Calculated properties

## Hf$_6$NiAs$_2$ (P-62m, no. 189)
HSE06 results
electronic density of states near the Fermi level (within about 0.2 eV): 0.433 states/eV per atom

## SbNiF$_6$ (R-3, no. 148), 6 GPa
LDA (VWN) results
magnetization M: 0.16 μ_B/atom